Calculated properties

compound & space group & functional & result \\
\hline
Zr3C2P & P63/mmc & r2SCAN meta-GGA & absorption of a small sphere in water (400 to 700 nm) 14 μm²/μm³; absorption of a small sphere in water (700 to 1350 nm) 6.5 μm²/μm³ \\
Ba$_{5}$Pd$_{6}$Ge$_{6}$ & Im$\bar{3}$m & r2SCAN meta-GGA & formation energy -0.72 eV/atom \\
Sr$_{2}$NbVO$_{6}$ & I4/m & r2SCAN+U & volume 12.4 Å³/atom \\
Ba2SrS3 & Immm & r2SCAN+rVV10 & hole mass (along b) 0.70 m_e; hole mass (along a) 1.0 m_e; hole mass (along c) 1.1 m_e \\
Ca2Pt4Ge3As & P-4m2 & r2SCAN meta-GGA & reflectance (450 nm) 45 %; reflectance (550 nm) 55 %; reflectance (633 nm) 64 %; reflectance (650 nm) 65 % \\
CaCu2F8 & I422 & r2SCAN meta-GGA & net magnetic moment 0.00 μB/atom \\
Zr3IrS & Cmcm & r2SCAN meta-GGA & nearest neighbours (Zr–S) 2.51 Å; nearest neighbours (Zr–Ir) 2.70 Å \\
C$_{12}$H$_{12}$F$_{12}$ & P$\bar{1}$ & r2SCAN+rVV10 & calculated least direct gap 7.01 eV \\